Calculated properties

ordered Ga0.5Al0.5N [No. 156] was studied in HSE06@PBE, where its calculated minimum vertical band gap equals 3.881 eV.
Al2 Cu1 Ni1 [No. 10] (biaxial ε_∥ = -1%, (001) plane) was studied in WC, where its DOS within ~0.2 eV of E_F equals 0.354 states/eV per atom and its Fermi velocity averaged over the Fermi surface equals 6.783 10⁵ m/s.